Bi3Mn2SbSeS7 [No. 11], (1 0 1) slab / r2SCAN+rVV10 / surface energy γ: 0.43 J/m²